First-principles data

When cubic potassium tantalate (100) on a cubic barium stannate (100) substrate is calculated with r²SCAN+rVV10 with HSE06 band edges, the valence-band offset (KTaO₃ minus BaSnO₃) is -1.20 eV and the conduction-band offset (KTaO₃ minus BaSnO₃) is -0.358 eV.

When cubic calcium sulfide (100) on a hexagonal lanthanum bromide (101̄1) substrate is calculated with r²SCAN+rVV10 with HSE06 band edges, the valence-band offset (CaS minus LaBr₃) is 1.31 eV and the conduction-band offset (CaS minus LaBr₃) is 0.303 eV.

We ran r²SCAN+rVV10 with HSE06 band edges on Fm-3m BaS(100) on I4/mcm RbN3(001) and found that its valence-band offset (BaS minus RbN₃) is 2.31 eV and its conduction-band offset (BaS minus RbN₃) is -0.188 eV.

When rhombohedral gallium oxide (011̄2) on an orthorhombic magnesium silicon nitride (010) substrate is calculated with r²SCAN+rVV10 with HSE06 band edges, the valence-band offset (Ga₂O₃ minus MgSiN₂) is -0.889 eV and the conduction-band offset (Ga₂O₃ minus MgSiN₂) is -1.84 eV.

When cubic strontium titanate (100) on a cubic zinc selenide (100) substrate, lattice match 2 is calculated with r²SCAN+rVV10 with HSE06 band edges, the valence-band offset (SrTiO₃ minus ZnSe) is -1.57 eV and the conduction-band offset (SrTiO₃ minus ZnSe) is -0.572 eV.

When cubic potassium magnesium fluoride (100) on a tetragonal bismuth oxychloride (001) substrate is calculated with r²SCAN+rVV10 with HSE06 band edges, the valence-band offset (KMgF₃ minus BiOCl) is -0.629 eV and the conduction-band offset (KMgF₃ minus BiOCl) is 5.81 eV.

When tetragonal tin dioxide (101) on an orthorhombic lead zirconate (011) substrate is calculated with r²SCAN+rVV10 with HSE06 band edges, the valence-band offset (SnO₂ minus PbZrO₃) is -1.27 eV and the conduction-band offset (SnO₂ minus PbZrO₃) is -1.95 eV.

We ran r²SCAN+rVV10 with HSE06 band edges on cubic lithium iodide (111) on a cubic lithium selenide (111) substrate and found that its valence-band offset (LiI minus Li₂Se) is -0.741 eV and its conduction-band offset (LiI minus Li₂Se) is 0.546 eV.

When cubic barium oxide (100) on a rhombohedral Ba₂NF (101̄4) substrate is calculated with r²SCAN+rVV10 with HSE06 band edges, the valence-band offset (BaO minus Ba₂NF) is -1.58 eV and the conduction-band offset (BaO minus Ba₂NF) is -0.190 eV.

We ran r²SCAN+rVV10 with HSE06 band edges on cubic barium zirconate (100) on a cubic germanium telluride (100) substrate and found that its valence-band offset (BaZrO₃ minus GeTe) is -1.79 eV and its conduction-band offset (BaZrO₃ minus GeTe) is 2.61 eV.

We ran r²SCAN+rVV10 with HSE06 band edges on trigonal BaMg₂As₂ (0001) on a cubic lanthanum hafnate (110) substrate and found that its valence-band offset (BaMg₂As₂ minus La₂Hf₂O₇) is 3.46 eV and its conduction-band offset (BaMg₂As₂ minus La₂Hf₂O₇) is -0.869 eV.

We ran r²SCAN+rVV10 with HSE06 band edges on F-43m CdSe(111)A on Immm CsO(010) and found that its valence-band offset (CdSe minus CsO) is -0.588 eV and its conduction-band offset (CdSe minus CsO) is -2.43 eV.

We ran r²SCAN+rVV10 with HSE06 band edges on Fm-3m LiCl(100) on P4/nmm Ba2OTe(001), fit 2 and found that its valence-band offset (LiCl minus Ba₂OTe) is -3.38 eV and its conduction-band offset (LiCl minus Ba₂OTe) is 2.09 eV.

When monoclinic gallium oxide (100) on an orthorhombic rhodium(III) sulfide (100) substrate is calculated with r²SCAN+rVV10 with HSE06 band edges, the valence-band offset (Ga₂O₃ minus Rh₂S₃) is -2.90 eV and the conduction-band offset (Ga₂O₃ minus Rh₂S₃) is 0.125 eV.

We ran r²SCAN+rVV10 with HSE06 band edges on orthorhombic germanium selenide (100) on a tetragonal silver orthosilicate (101) substrate and found that its valence-band offset (GeSe minus Ag₄SiO₄) is 1.00 eV and its conduction-band offset (GeSe minus Ag₄SiO₄) is 0.538 eV.

When hexagonal molybdenum disulfide (0001) on a tetragonal magnesium fluoride (101) substrate is calculated with r²SCAN+rVV10 with HSE06 band edges, the valence-band offset (MoS₂ minus MgF₂) is 4.94 eV and the conduction-band offset (MoS₂ minus MgF₂) is -3.24 eV.

When cubic calcium fluoride (111) on a rhombohedral germanium telluride (112̄0) substrate is calculated with r²SCAN+rVV10 with HSE06 band edges, the valence-band offset (CaF₂ minus GeTe) is -5.50 eV and the conduction-band offset (CaF₂ minus GeTe) is 3.29 eV.

When P-421m BaS3(001) on Pnma CaSc2O4(001) is calculated with r²SCAN+rVV10 with HSE06 band edges, the valence-band offset (BaS₃ minus CaSc₂O₄) is 1.32 eV and the conduction-band offset (BaS₃ minus CaSc₂O₄) is -1.42 eV.

We ran r²SCAN+rVV10 with HSE06 band edges on hexagonal aluminum nitride (112̄0) on a rhombohedral boron suboxide (011̄2) substrate and found that its valence-band offset (AlN minus B₆O) is -1.58 eV and its conduction-band offset (AlN minus B₆O) is 1.26 eV.

We ran r²SCAN+rVV10 with HSE06 band edges on tetragonal lanthanum oxychloride (001) on a cubic strontium sulfide (100) substrate and found that its valence-band offset (LaOCl minus SrS) is -1.78 eV and its conduction-band offset (LaOCl minus SrS) is 0.403 eV.

When cubic barium telluride (100) on a tetragonal tellurium dioxide (100) substrate is calculated with r²SCAN+rVV10 with HSE06 band edges, the valence-band offset (BaTe minus TeO₂) is 2.23 eV and the conduction-band offset (BaTe minus TeO₂) is 0.146 eV.

We ran r²SCAN+rVV10 with HSE06 band edges on Fm-3m LiF(100) on P-3m1 La2O2S(0001), fit 2 and found that its valence-band offset (LiF minus La₂O₂S) is -3.90 eV and its conduction-band offset (LiF minus La₂O₂S) is 3.87 eV.

We ran r²SCAN+rVV10 with HSE06 band edges on cubic strontium fluoride (110) on an orthorhombic La₂TiO₅ (100) substrate and found that its valence-band offset (SrF₂ minus La₂TiO₅) is -2.68 eV and its conduction-band offset (SrF₂ minus La₂TiO₅) is 1.29 eV.

We ran r²SCAN+rVV10 with HSE06 band edges on cubic strontium fluoride (111) on a monoclinic yttrium disilicate (110) substrate and found that its valence-band offset (SrF₂ minus Y₂Si₂O₇) is -2.51 eV and its conduction-band offset (SrF₂ minus Y₂Si₂O₇) is -0.0549 eV.

When cubic potassium zinc fluoride (110) on a tetragonal tin dioxide (100) substrate is calculated with r²SCAN+rVV10 with HSE06 band edges, the valence-band offset (KZnF₃ minus SnO₂) is -0.718 eV and the conduction-band offset (KZnF₃ minus SnO₂) is 2.81 eV.

We ran r²SCAN+rVV10 with HSE06 band edges on Fm-3m Rb2O(100) on Pm-3m Ca3BiN(110), fit 3 and found that its valence-band offset (Rb₂O minus Ca₃BiN) is -2.02 eV and its conduction-band offset (Rb₂O minus Ca₃BiN) is 0.0190 eV.

We ran r²SCAN+rVV10 with HSE06 band edges on Fm-3m PbSe(100) on Fm-3m LaN(100) and found that its valence-band offset (PbSe minus LaN) is 0.367 eV and its conduction-band offset (PbSe minus LaN) is 0.0357 eV.

When trigonal magnesium chloride (0001) on a hexagonal gallium(II) sulfide (0001) substrate is calculated with r²SCAN+rVV10 with HSE06 band edges, the valence-band offset (MgCl₂ minus GaS) is -2.90 eV and the conduction-band offset (MgCl₂ minus GaS) is 1.83 eV.

We ran r²SCAN+rVV10 with HSE06 band edges on cubic lithium chloride (100) on an orthorhombic cadmium diphosphide (010) substrate, lattice match 2 and found that its valence-band offset (LiCl minus CdP₂) is -4.09 eV and its conduction-band offset (LiCl minus CdP₂) is 1.68 eV.

We ran r²SCAN+rVV10 with HSE06 band edges on Fm-3m NaBr(100) on R3m CsGeI3(11-20), fit 2 and found that its valence-band offset (NaBr minus CsGeI₃) is -1.61 eV and its conduction-band offset (NaBr minus CsGeI₃) is 2.66 eV.

We ran r²SCAN+rVV10 with HSE06 band edges on Fd-3m Ge(110) on Pnma Sr3GeO(100) and found that its valence-band offset (Ge minus Sr₃GeO) is -0.121 eV and its conduction-band offset (Ge minus Sr₃GeO) is -0.108 eV.

We ran r²SCAN+rVV10 with HSE06 band edges on Fm-3m MgO(100) on C2/c Li3TaO4(001) and found that its valence-band offset (MgO minus Li₃TaO₄) is 0.529 eV and its conduction-band offset (MgO minus Li₃TaO₄) is 1.06 eV.